Calculated properties

With r2SCAN+rVV10, we obtain for an O atom (in Cl4HOSi2; bonded to H and Si; accepting an H bond from O, donating an H bond to O) of the adsorbed product of the step O-Si(SiCl3)Cl2* + H2O → O-Si(SiCl3)Cl(OH)* + HCl (earlier: Si2Cl6 binds at O-H and loses Cl as HCl; SiCl3 = trichlorosilyl) on α-cristobalite SiO2(101) with 4.9 single silanols per nm² (coverage 0.61 per nm²) (remark: the product may have lower forms) a bond length O-H of 0.98 Å, a bond length O-Si of 1.62 Å, a hydrogen-bond length from H to its acceptor (accepted from O) of 1.76 Å, a hydrogen-bond length from H to its acceptor (donated to O) of 1.79 Å and a height above the adsorbate-free surface's top heavy atom of 1.2 Å.

With r2SCAN-D4//ωB97X-D3(BJ), we obtain for the gas-phase dissociative ionization e⁻ + BH2F → BH2⁺ + F + 2 e⁻ (remark: not checked against measurements) a thermochemical threshold energy at 0 K of 15.66 eV.

With ωB97M-V/SMD//B3LYP-D4, we obtain for the aqueous cleavage of the Si-Si bond of Si(OSiH3)(SiH3)(OH)-SiH3 (a cluster model of silicon with oxygen) by F⁻ (3 further explicit waters, etchant at 1 mol/L, associative path) (remark: this method missed its lab check) a Gibbs energy barrier at 25 °C (largest rise from the reactants or any minimum reached first) of 48.5 kJ/mol, a log10 of the Eyring rate per bond in s⁻¹ (25 °C, 1 mol/L of etchant) of 4.3 and a log10 of the second-order Eyring rate constant per bond in L mol⁻¹ s⁻¹ (25 °C, dilute limit) of 4.3.

With DD-RSH-CAM, we obtain for phosphorus on the niobium site in ferroelectric LiNbO3 in R3c a transition level above valence band (+4/+2) of 2.56 eV, a transition level below conduction band (+4/+2) of 3.74 eV, a transition level above valence band (+2/0) of 2.66 eV and a transition level below conduction band (+2/0) of 3.63 eV.

With r²SCAN, we obtain for a Zn atom (bonded to 5 O; 2.90 Å from the defect) at interstitial H (charge +1; as a hydroxyl; nearest metals Zn at 2.3 Å, Zn at 2.6 Å, Zn at 2.6 Å, Zn at 2.7 Å and Ga at 2.8 Å) in InGaZnO4 in the amorphous phase (remark: not checked against measurements; a learned potential made the glass; without the cell's charged background, about 0.2 eV higher per unit of positive charge; with the core hole its sign may differ) an initial-state Zn 1s binding-energy shift (relative to its element's mean in the defect-free film) of -0.09 eV and an initial-state Zn 1s binding-energy shift (relative to the same atom without the defect) of 0.05 eV.

Calculations on calcium and vanadium co-doped AlN, rocksalt phase, at 8.33% and 4.17% of the cation sites, respectively (stress-free, one quasi-random Al42Ca4V2N48 cell) with r2SCAN+rVV10 yield an effective coordination number of Al of 5.8, a mean bond length of Al of 2.036 Å, an effective coordination number of V of 5.1, a mean bond length of V of 1.955 Å, an effective coordination number of Ca of 6.0 and a mean bond length of Ca of 2.224 Å.

Calculations on C on Si's site next to C on Si's site in β-Si3N4 in P63/m (charge -2, Cs symmetry, local vibrational mode: the 2nd highest of 3 found about its light atoms, in a phonon gap) with RPBE at r2SCAN's lattice (remark: its lab check passed, but had no case like this; further local modes may be missing) yield a harmonic wavenumber (84-site cell, one k-point) of 772 cm-1.

Calculations on an oxygen interstitial in 4H-SiC (4H polytype, charge -2, no free-carrier scattering, 1e20 defects/cm³, averaged over directions) with PBEsol (partly with r2SCAN force constants) + T-matrix and Boltzmann transport (remark: the same calculation in r2SCAN missed its lab check on dopants that give free carriers; the defect's scattering is probably a little low) yield a lattice thermal conductivity at 200 K of 443 W/(m K), a lattice thermal conductivity at 400 K of 180 W/(m K) and a lattice thermal conductivity at 600 K of 117 W/(m K).

With r²SCAN, we obtain for a Ga atom (bonded to 4 O; 3.37 Å from the defect) at an O vacancy holding two H (charge +2; as one H on metal and a hydroxyl; the missing O was bonded to 2 In and 1 Ga; nearest metals Ga at 1.9 Å, In at 2.3 Å, In at 2.3 Å, Ga at 3.6 Å and In at 3.7 Å) in a-InGaO (In:Ga = 1:1) (remark: not checked against measurements; a learned potential made the glass; without the cell's charged background, about 0.2 eV higher per unit of positive charge; with the core hole its sign may differ) an initial-state Ga 1s binding-energy shift (relative to its element's mean in the defect-free film) of 0.62 eV and an initial-state Ga 1s binding-energy shift (relative to the same atom without the defect) of 0.32 eV.

With harmonic transition-state theory on r2SCAN+rVV10//rev-vdW-DF2, we obtain for the reaction Ti(Cp)* → Ti(cyclo[CCHCHCHCH])* + H* on Si-terminated TiSi(210) (axes b < c < a) (remark: the same calculation in rev-vdW-DF2 missed its lab check on barriers; the barrier may be too low, as DFT didn't follow the whole path) a log10 of the forward rate constant in s⁻¹ (200 °C) of 2.4, a log10 of the forward rate constant in s⁻¹ (300 °C) of 4.1, a log10 of the forward rate constant in s⁻¹ (400 °C) of 5.4 and a log10 of the backward rate constant in s⁻¹ (300 °C, per site at unit coverages) of 7.1.

Calculations on m-phase ZrO2 (P21/c) containing gadolinium at 6.25% and tantalum at 6.25% of all cations (stress-free, one quasi-random Zr28Gd2Ta2O64 cell) with HSE06 on r2SCAN+rVV10 geometries (remark: not checked against measurements; 4f levels left out) yield a highest filled level relative to the polar Pca21 phase's (aligned at the anions) of -0.02 eV and a lowest empty level relative to the polar Pca21 phase's (aligned at the anions) of -0.18 eV.

With HSE06 on r2SCAN+rVV10 geometries, we obtain for Si-for-Hf substitution at the (100)-plane 180° ferroelectric domain wall in o-phase (Pca2_1) Hf0.5Zr0.5O2 (with the tetragonal pattern reversed and the polar layers in register, cations ordered in planes that alternate along c, charge 0, defect at (0, 0, 0) of the non-polar parent's cell, one defect per 51 Å² of wall) (remark: not checked against measurements; the defect partly reverses its neighbours) a size of its energy difference between the two domains of 0.016 eV.